{"formula": "layered LiVO2", "sg": "R-3m", "xc": "HSEsol", "calculated E_gap [eV]": 2.14}
{"formula": "KAg2SbS3", "sg": "P-1", "case": "on the r2SCAN structure", "xc": "PBEsol-1/2", "calculated E_gap [eV]": 2.58}
{"formula": "Rb(H2SeO3)(HSeO3)", "sg": "P212121", "case": "r²SCAN-relaxed geometry", "xc": "HSE06 with spin-orbit coupling", "calculated E_gap [eV]": 5.63, "experiment": "optical gap = 4.84 eV (single crystal, 293 K, optical absorption edge)"}
{"formula": "titanite-type CaSi2O5", "xc": "PBE0", "calculated E_gap [eV]": 7.70}